Computed values

## Pt2Cu5Ga (Pbam)
r²SCAN results
field gradient Vzz (Ga): 7.45 ×10²¹ V/m²
field gradient's asymmetry (Ga): 0.09
quadrupole coupling size (Ga): 30.8 MHz
highest NQR line (Ga): 15.4 MHz

## SrLaCoO4 (Cmcm)
r2SCAN+U results
field gradient Vzz (Sr): -2.35 ×10²¹ V/m²
field gradient's asymmetry (Sr): 0.28
quadrupole coupling size (Sr): 17.3 MHz
highest NQR line (Sr): 2.87 MHz
field gradient Vzz (La): -7.88 ×10²¹ V/m²
field gradient's asymmetry (La): 0.26

## CsAg(BF₄)₂ (R3̄, #148)
r²SCAN results
field gradient Vzz (B): 0.073 ×10²¹ V/m²
field gradient's asymmetry (B): 0.00
quadrupole coupling size (B): 0.072 MHz
highest NQR line (B): 0.036 MHz

## La2Al2GeS8 (Cmc21)
r²SCAN results
field gradient Vzz (La): 10.2 ×10²¹ V/m²
field gradient's asymmetry (La): 0.38
quadrupole coupling size (La): 50.6 MHz
highest NQR line (La): 10.7 MHz
field gradient Vzz (Al): 1.15 ×10²¹ V/m²
field gradient's asymmetry (Al): 0.56

## CdMnO₂Cl (P2₁/m, #11)
r2SCAN+U results
field gradient Vzz (Cd): -8.70 ×10²¹ V/m²
field gradient's asymmetry (Cd): 0.64
field gradient Vzz (Mn): 5.83 ×10²¹ V/m²
field gradient's asymmetry (Mn): 0.49
quadrupole coupling size (Mn): 46.5 MHz
highest NQR line (Mn): 13.4 MHz

## La₅NiGe₃ (P6₃/mcm, #193)
r²SCAN results
field gradient Vzz (Ni): 2.30 ×10²¹ V/m²
field gradient's asymmetry (Ni): 0.00
quadrupole coupling size (Ni): 9.01 MHz
highest NQR line (Ni): 4.51 MHz
field gradient Vzz (Ge): 8.45 ×10²¹ V/m²
field gradient's asymmetry (Ge): 0.19

## CuGaCrO₄ (P4₁22, #91)
r2SCAN+U results
field gradient Vzz (Cu): -22.8 ×10²¹ V/m²
field gradient's asymmetry (Cu): 0.02
quadrupole coupling size (Cu): 121 MHz
highest NQR line (Cu): 60.6 MHz
field gradient Vzz (Ga): 2.51 ×10²¹ V/m²
field gradient's asymmetry (Ga): 0.61

## K₂PbCl₄F₂ (C2/m, #12)
r2SCAN+rVV10 results
field gradient Vzz (K): -1.74 ×10²¹ V/m²
field gradient's asymmetry (K): 0.20
quadrupole coupling size (K): 2.54 MHz
highest NQR line (K): 1.28 MHz
field gradient Vzz (Pb): -4.98 ×10²¹ V/m²
field gradient's asymmetry (Pb): 0.55

## Cs₂Zn₃ScF₁₂ (R3̄m, #166)
r²SCAN results
field gradient Vzz (Cs): -0.33 ×10²¹ V/m²
field gradient's asymmetry (Cs): 0.00
quadrupole coupling size (Cs): 0.028 MHz
highest NQR line (Cs): 0.006 MHz
field gradient Vzz (Zn): -3.64 ×10²¹ V/m²
field gradient's asymmetry (Zn): 0.18

## LaFeZr₂N₄ (Cmcm, #63)
r²SCAN results
field gradient Vzz (Zr): -2.91 ×10²¹ V/m²
field gradient's asymmetry (Zr): 0.81
quadrupole coupling size (Zr): 12.4 MHz
highest NQR line (Zr): 3.38 MHz

## Ir3InB (Pm-3m)
r²SCAN results
field gradient Vzz (In): 0.00 ×10²¹ V/m²
field gradient Vzz (B): 0.00 ×10²¹ V/m²

## SrMg₂Cu₂Ge₂ (R3̄m, #166)
r²SCAN results
field gradient Vzz (Ge): 2.13 ×10²¹ V/m²
field gradient's asymmetry (Ge): 0.00
quadrupole coupling size (Ge): 10.1 MHz
highest NQR line (Ge): 1.68 MHz

## Fr₂CuSb (Cmcm, #63)
r2SCAN+rVV10 results
field gradient Vzz (Sb): -1.14 ×10²¹ V/m²
field gradient's asymmetry (Sb): 0.16
quadrupole coupling size (Sb): 14.9 MHz
highest NQR line (Sb): 4.45 MHz

## CsCrPuCl6 (C2)
r2SCAN+U results
field gradient Vzz (Cs): -4.64 ×10²¹ V/m²
field gradient's asymmetry (Cs): 0.18
quadrupole coupling size (Cs): 0.385 MHz
highest NQR line (Cs): 0.082 MHz
field gradient Vzz (Cr): -6.35 ×10²¹ V/m²
field gradient's asymmetry (Cr): 0.01

## PtCuZn3 (C2/c)
r²SCAN results
field gradient Vzz (Cu): 3.21 ×10²¹ V/m²
field gradient's asymmetry (Cu): 0.69
quadrupole coupling size (Cu): 17.1 MHz
highest NQR line (Cu): 9.18 MHz

## ScRhIn4Ga (P4/mmm)
r²SCAN results
field gradient Vzz (Sc): -1.11 ×10²¹ V/m²
field gradient's asymmetry (Sc): 0.00
quadrupole coupling size (Sc): 5.88 MHz
highest NQR line (Sc): 1.26 MHz
field gradient Vzz (Rh): 0.96 ×10²¹ V/m²
field gradient's asymmetry (Rh): 0.00

## C₄H₈Cl₂NpO₃ (C2/c, #15)
r2SCAN+rVV10 results
field gradient Vzz (Cl): -7.24 ×10²¹ V/m²
field gradient's asymmetry (Cl): 0.58
quadrupole coupling size (Cl): 14.3 MHz
highest NQR line (Cl): 7.54 MHz

## Co₁₀AlB₃ (Fm3̄m, #225)
r²SCAN results
field gradient Vzz (Al): 0.00 ×10²¹ V/m²
field gradient Vzz (B): 0.19 ×10²¹ V/m²
field gradient's asymmetry (B): 0.00
quadrupole coupling size (B): 0.184 MHz
highest NQR line (B): 0.092 MHz

## RhPtP (Pcca)
r²SCAN results
field gradient Vzz (Rh): -1.32 ×10²¹ V/m²
field gradient's asymmetry (Rh): 0.36
field gradient Vzz (P): -1.48 ×10²¹ V/m²
field gradient's asymmetry (P): 0.24

## TeI₃Br (Pmn2₁, #31)
r2SCAN+rVV10 results
field gradient Vzz (Te): -37.6 ×10²¹ V/m²
field gradient's asymmetry (Te): 0.79
field gradient Vzz (Br): 59.5 ×10²¹ V/m²
field gradient's asymmetry (Br): 0.01
quadrupole coupling size (Br): 444 MHz
highest NQR line (Br): 222 MHz

## Sr₂Zn₄Sn₃Bi (P4̄m2, #115)
r²SCAN results
field gradient Vzz (Sr): 1.95 ×10²¹ V/m²
field gradient's asymmetry (Sr): 0.33
quadrupole coupling size (Sr): 14.3 MHz
highest NQR line (Sr): 2.37 MHz
field gradient Vzz (Bi): -46.5 ×10²¹ V/m²
field gradient's asymmetry (Bi): 0.00

## Y₃Mg₂Ag₃ (Immm, #71)
r²SCAN results
field gradient Vzz (Mg): -0.84 ×10²¹ V/m²
field gradient's asymmetry (Mg): 0.23
quadrupole coupling size (Mg): 4.03 MHz
highest NQR line (Mg): 1.20 MHz

## LiGdP2S6 (P-1)
r²SCAN results
field gradient Vzz (Li): -0.12 ×10²¹ V/m²
field gradient's asymmetry (Li): 0.86
quadrupole coupling size (Li): 0.116 MHz
highest NQR line (Li): 0.065 MHz
field gradient Vzz (Gd): -8.22 ×10²¹ V/m²
field gradient's asymmetry (Gd): 0.62

## SrPdAl (P4/nmm, #129)
r²SCAN results
field gradient Vzz (Sr): 2.52 ×10²¹ V/m²
field gradient's asymmetry (Sr): 0.00
quadrupole coupling size (Sr): 18.5 MHz
highest NQR line (Sr): 3.09 MHz
field gradient Vzz (Al): -0.54 ×10²¹ V/m²
field gradient's asymmetry (Al): 0.00

## Ag₂PdF₇ (C2/c, #15)
r²SCAN results
field gradient Vzz (Ag): 3.59 ×10²¹ V/m²
field gradient's asymmetry (Ag): 0.59

## ordered Mg₁.₅Zn₀.₅Sn (Ibam, #72)
r²SCAN results
field gradient Vzz (Zn): 1.79 ×10²¹ V/m²
field gradient's asymmetry (Zn): 0.15
quadrupole coupling size (Zn): 5.29 MHz
highest NQR line (Zn): 1.58 MHz
field gradient Vzz (Sn): -7.34 ×10²¹ V/m²
field gradient's asymmetry (Sn): 0.52

## LiInTeS (Cc)
r2SCAN+rVV10 results
field gradient Vzz (Li): -0.101 ×10²¹ V/m²
field gradient's asymmetry (Li): 0.76
quadrupole coupling size (Li): 0.098 MHz
highest NQR line (Li): 0.054 MHz
field gradient Vzz (In): 1.01 ×10²¹ V/m²
field gradient's asymmetry (In): 0.33

## HgSnSe (Cmme)
r2SCAN+rVV10 results
field gradient Vzz (Sn): -11.6 ×10²¹ V/m²
field gradient's asymmetry (Sn): 0.24
field gradient Vzz (Se): -1.32 ×10²¹ V/m²
field gradient's asymmetry (Se): 0.20

## Nb4VRu5 (P4/mmm)
r²SCAN results
field gradient Vzz (V): 0.83 ×10²¹ V/m²
field gradient's asymmetry (V): 0.00
quadrupole coupling size (V): 1.04 MHz
highest NQR line (V): 0.224 MHz

## Rb₂LiPuCl₆ (Fm3̄m, #225)
r2SCAN+U results
field gradient Vzz (Rb): 0.005 ×10²¹ V/m²
field gradient's asymmetry (Rb): 0.00
quadrupole coupling size (Rb): 0.016 MHz
highest NQR line (Rb): 0.008 MHz
field gradient Vzz (Li): -0.014 ×10²¹ V/m²
field gradient's asymmetry (Li): 0.00

## CaCuP₄O₁₂ (C2/c, #15)
r2SCAN+U results
field gradient Vzz (Ca): 2.94 ×10²¹ V/m²
field gradient's asymmetry (Ca): 0.99
quadrupole coupling size (Ca): 2.90 MHz
highest NQR line (Ca): 0.555 MHz
field gradient Vzz (Cu): 27.6 ×10²¹ V/m²
field gradient's asymmetry (Cu): 0.28

## BaCuGa3 (Cmcm)
r²SCAN results
field gradient Vzz (Ba): 3.56 ×10²¹ V/m²
field gradient's asymmetry (Ba): 0.30
quadrupole coupling size (Ba): 20.3 MHz
highest NQR line (Ba): 10.3 MHz
field gradient Vzz (Cu): 2.30 ×10²¹ V/m²
field gradient's asymmetry (Cu): 0.25